r2SCAN+rVV10 run on CsAgZrSe3 (Cmcm) finished: crystallographic density D_x = 5.69 g/cm^3, decomposition energy (negative if stable) = 35 meV atom⁻¹, cohesion energy = 4.26 eV per atom
GGA-PBEsol run on TaHf2Si2 (P4/mbm) finished: crystallographic density D_x = 11.74 g/cm^3, DOS at E_F = 0.35 per eV per atom
r2SCAN+rVV10 run on CsPS4 (C2/m) finished: crystallographic density D_x = 2.82 g/cm^3, decomposition energy (negative if stable) = 29 meV atom⁻¹, cohesion energy = 3.45 eV per atom
r²SCAN run on PbSr3O4 (Fmm2) finished: crystallographic density D_x = 6.35 g/cm^3, decomposition energy (negative if stable) = 11 meV atom⁻¹, cohesion energy = 4.98 eV per atom
r2SCAN+rVV10 run on BiCl2F (P21/m) finished: crystallographic density D_x = 5.91 g/cm^3, decomposition energy (negative if stable) = 3 meV atom⁻¹, cohesion energy = 3.21 eV per atom
r2SCAN+rVV10 run on Ir3ThB2 (P6/mmm) finished: crystallographic density D_x = 16.62 g/cm^3, decomposition energy (negative if stable) = 4 meV atom⁻¹, cohesion energy = 7.70 eV per atom, DOS at E_F = 0.30 per eV per atom
r²SCAN run on BaMgSn3 (Pnma) finished: crystallographic density D_x = 5.48 g/cm^3, cohesion energy = 3.13 eV per atom, DOS at E_F = 0.291 per eV per atom
r2SCAN+rVV10 run on Sb2SeI (P-3m1) finished: crystallographic density D_x = 5.69 g/cm^3, decomposition energy (negative if stable) = 45 meV atom⁻¹, cohesion energy = 2.64 eV per atom, DOS at E_F = 0.01 per eV per atom
r²SCAN run on AlRuLa2Si (Imm2) finished: crystallographic density D_x = 6.45 g/cm^3, decomposition energy (negative if stable) = 157 meV atom⁻¹, cohesion energy = 5.02 eV per atom, DOS at E_F = 0.85 per eV per atom
r²SCAN run on AuNiCa4 (Pmc21) finished: crystallographic density D_x = 3.78 g/cm^3, decomposition energy (negative if stable) = 49 meV atom⁻¹, cohesion energy = 3.06 eV per atom, DOS at E_F = 0.58 per eV per atom
r²SCAN run on Pb3NiLu5 (P63/mcm) finished: crystallographic density D_x = 11.48 g/cm^3, decomposition energy (negative if stable) = 12 meV atom⁻¹, cohesion energy = 4.42 eV per atom, DOS at E_F = 0.65 per eV per atom
r2SCAN+rVV10 run on FLiBe (Fddd) finished: crystallographic density D_x = 2.55 g/cm^3, decomposition energy (negative if stable) = 39 meV atom⁻¹, cohesion energy = 4.84 eV per atom